ordered Mg0.5Zn0.5Se0.5Te0.5 [R3m, No. 160] was studied in PET-OMAD-S (machine-learned potential), where its ΔE_f equals -0.79 eV atom⁻¹.
Li2TlSb [Fm-3m, No. 225] was studied in HSE06 hybrid DFT, where its calculated minimum direct band gap equals 0.360 eV.